formula, system, method, remark, result
an extra Pt atom in amorphous W64B20N16, "relaxed from the largest voids, mean over sites", RPBE on r2SCAN geometries, the same calculation in r2SCAN missed its lab check; a learned potential made the glass; other atoms move most in some hops; some hops end in hardly any well; single hops understate the barrier to diffusion, "single-hop diffusion barrier, easiest hop 2.05 eV; saddle-point energy of the lowest-barrier hop relative to bulk Pt 2.37 eV"
single interstitial Y atom in a-Ir45Ta55, "starting positions at the largest voids, after relaxation, mean over sites", PBEsol on r2SCAN geometries, the same calculation in r2SCAN missed its lab check; a learned potential made the glass; single hops understate the barrier to diffusion, "single-hop diffusion barrier, easiest hop 3.04 eV"
single interstitial Bi atom in a-Ta4N5, "starting positions at the largest voids, after relaxation, mean over sites", RPBE on r2SCAN geometries, the same calculation in r2SCAN missed its lab check; a learned potential made the glass; single hops understate the barrier to diffusion, "single-hop diffusion barrier, easiest hop 2.91 eV"
single interstitial Na atom in a-Ru72B28, "starting positions at the largest voids, after relaxation, mean over sites", PBEsol on r2SCAN geometries, the same calculation in r2SCAN missed its lab check; a learned potential made the glass; other atoms move most in some hops; single hops understate the barrier to diffusion, "single-hop diffusion barrier, easiest hop 1.75 eV"
single interstitial Au atom in a-Ti35Al15N50, "starting positions at the largest voids, after relaxation, mean over sites", r2SCAN meta-GGA, this method missed its lab check; a learned potential made the glass; other atoms move most in some hops; the glass settled further at some sites; single hops understate the barrier to diffusion, "single-hop diffusion barrier, easiest hop 2.50 eV; saddle-point energy of the lowest-barrier hop relative to bulk Au 3.48 eV"